Calculated properties

| formula | space group | experiment | method | remark | result |
|---|---|---|---|---|---|
| aluminum | R-3m | Al (phase not stated): density 2.7 g/cm³ (293 K, cubic) | r²SCAN | - | crystal density 1.920 g/cm^3; mean nearest-neighbour distance 2.609 angstrom; unit cell dimension a 7.092 angstrom; cell parameter along the c axis 19.29 angstrom; average first-shell bond length around the Al site 2.687 angstrom |
| Sc$_2$Te$_2$S | R-3m | - | HSE06+D3 | - | crystal density 4.789 g/cm^3; mean nearest-neighbour distance 2.781 angstrom; unit cell dimension a 3.917 angstrom; cell parameter along the c axis 29.54 angstrom; mean Sc-site bond distance (CN = 6) 2.785 angstrom |
| TiV$_2$C$_2$ | Immm | - | r²SCAN | - | crystal density 5.222 g/cm^3; mean nearest-neighbour distance 2.033 angstrom; unit cell dimension a 2.997 angstrom; cell parameter along the b axis 4.008 angstrom; cell parameter along the c axis 9.202 angstrom; mean Ti-site bond distance (CN = 4) 2.135 angstrom |
| Zr$_3$HfSb$_2$As$_2$ | P-6m2 | - | r²SCAN | - | crystal density 7.900 g/cm^3; mean nearest-neighbour distance 2.747 angstrom; unit cell dimension a 3.927 angstrom; cell parameter along the c axis 26.62 angstrom; mean Hf-site bond distance (CN = 6) 2.796 angstrom |
| UPt$_2$Al$_3$ | P6/mmm | - | PBEsol | not the ground state | crystal density 11.50 g/cm^3; mean nearest-neighbour distance 2.675 angstrom; unit cell dimension a 5.310 angstrom; cell parameter along the c axis 4.193 angstrom; mean Pt-site bond distance (CN = 6) 2.597 angstrom |
| GeSn$_3$S$_7$Te | P3m1 | - | r²SCAN+rVV10 | - | crystal density 4.665 g/cm^3; mean nearest-neighbour distance 2.573 angstrom; unit cell dimension a 3.647 angstrom; cell parameter along the c axis 24.13 angstrom; mean Ge-site bond distance (CN = 6) 2.486 angstrom |
| AgCu$_2$PSe$_4$ | P-42m | - | PBEsol | - | crystal density 4.397 g/cm^3; mean nearest-neighbour distance 2.348 angstrom; unit cell dimension a 5.786 angstrom; cell parameter along the c axis 6.562 angstrom; mean P-site bond distance (CN = 4) 2.245 angstrom |
| BaSrZrS$_4$ | P2$_1$/m | - | HSE06 | - | crystal density 3.558 g/cm^3; mean nearest-neighbour distance 2.578 angstrom; unit cell dimension a 7.169 angstrom; cell parameter along the b axis 7.043 angstrom; cell parameter along the c axis 8.627 angstrom; ∠(a, c) of the conventional cell 107.8 ° |
| Ga$_3$InAs$_4$ | P3m1 | - | r²SCAN | - | crystal density 5.348 g/cm^3; mean nearest-neighbour distance 2.479 angstrom; unit cell dimension a 4.073 angstrom; cell parameter along the c axis 13.48 angstrom; mean In-site bond distance (CN = 4) 2.587 angstrom |
| Ba$_2$BiPbS$_6$ | P4/mmm | - | r²SCAN | - | crystal density 5.186 g/cm^3; mean nearest-neighbour distance 2.813 angstrom; unit cell dimension a 5.205 angstrom; cell parameter along the c axis 10.44 angstrom; mean Bi-site bond distance (CN = 2) 2.602 angstrom |
| Sr$_2$SnS$_3$ | C2/m | - | HSE06 | - | crystal density 4.031 g/cm^3; mean nearest-neighbour distance 2.977 angstrom; unit cell dimension a 7.327 angstrom; cell parameter along the b axis 12.69 angstrom; cell parameter along the c axis 7.332 angstrom; ∠(a, c) of the conventional cell 109.4 ° |
| WLi6 | Fm-3m | - | PBEsol | doubtful: a missing or small moment may come from starting with too little spin, or none | crystal density 2.932 g/cm^3; mean nearest-neighbour distance 2.826 angstrom; unit cell dimension a 7.994 angstrom; mean Li-site bond distance (CN = 10) 2.826 angstrom |
| Zr$_4$NiPd$_3$Sb$_4$ | Fmm2 | - | r²SCAN+rVV10 | - | crystal density 7.648 g/cm^3; mean nearest-neighbour distance 2.685 angstrom; unit cell dimension a 6.292 angstrom; cell parameter along the b axis 8.489 angstrom; cell parameter along the c axis 20.00 angstrom; average first-shell bond length around the Sb site 2.710 angstrom |
| 3R-MoSSe | R3m | - | rev-vdW-DF2 | - | crystal density 6.008 g/cm^3; mean nearest-neighbour distance 2.456 angstrom; unit cell dimension a 3.238 angstrom; cell parameter along the c axis 18.91 angstrom; mean Mo-site bond distance (CN = 6) 2.476 angstrom |
| MnAuIn | I4mm | - | PBEsol | - | crystal density 11.74 g/cm^3; mean nearest-neighbour distance 2.761 angstrom; unit cell dimension a 3.084 angstrom; cell parameter along the c axis 10.90 angstrom; mean In-site bond distance (CN = 10) 2.939 angstrom |
| Sn$_6$S$_2$PoTe$_3$ | C2/m | - | r²SCAN | - | crystal density 6.250 g/cm^3; mean nearest-neighbour distance 2.942 angstrom; unit cell dimension a 7.556 angstrom; cell parameter along the b axis 13.48 angstrom; cell parameter along the c axis 7.611 angstrom; ∠(a, c) of the conventional cell 110.3 ° |